Simulation summary

m-ZrO2, Sc atom occupying a Zr lattice site by r2SCAN (remark: this charge state isn't settled) => minimum Sc–O interatomic distance in charge state +2 2.07 angstrom, off-center displacement of Sc (charge state +2) 0.33 angstrom